Calculated properties

Formula & Symmetry & Functional & Theoretical band gap [eV] \\
\hline
Sc$_{3}$AsS$_{2}$ & Immm & r²SCAN & 0.00 \\
ordered Sr$_{0.5}$Ca$_{0.5}$F$_{2}$ & I4$_{1}$/amd & HSE06 & 9.17 \\
Hf$_{3}$ZrZnGa$_{11}$ & P4mm & r²SCAN & 0.00 \\
Ag$_{2}$CdSiSe$_{3}$S & P1 & HSE06 & 1.89 \\